Simulation summary

AlGa2NAs2 (Pm, #6), cadmium on the aluminum site (next to 4 As), 1 out of 4 by PBE → lattice constant a 6.572 Å, lattice constant b 3.731 Å, lattice constant c 9.320 Å, mean distance from the doped site to its 4 nearest neighbours 2.527 Å, change in volume per atom 1.300 %